First-principles data

## MgCdZn2Se4 (I-42m), vacancy on the Cd sublattice (VCd)
DFT-HSE06 results
remark: further charges may be stable
(2+/0) transition level above the valence band: 0.52 eV
(2+/0) transition level below the conduction band: 1.91 eV
(0/2−) transition level above the valence band: 0.99 eV
(0/2−) transition level below the conduction band: 1.44 eV

## βII-lithium iron orthosilicate, (0 1 0)-oriented surface, terminated by 2 Li, with 2 O beneath
r²SCAN+U results
isotropic surface stress f (tensile positive): -0.2 N/m